Computed values

| compound | symmetry | functional | result |
|---|---|---|---|
| YP2O6F | Imma | DFT (r2SCAN) | calculated band gap 6.6 eV |
| Cd3PI3 | Pm | r2SCAN+rVV10 | V/N 35 Å^3/atom |
| Pb2OF2 | P4_2/nmc | r2SCAN+rVV10 | mean refractive index change per unit pressure 24.69 10⁻³ per GPa; largest stress-optical coefficient 11.7 per TPa; max. AOFM for longitudinal acoustic waves 27.93 10⁻¹⁵ s³/kg; highest value of the Brillouin figure n⁷p²/(ρv) 391.2 10⁻⁹ m² s/kg |
| K2TiO2S | C2/c | hybrid DFT (HSE06) | total magnetic moment per atom 0.0 μB/atom |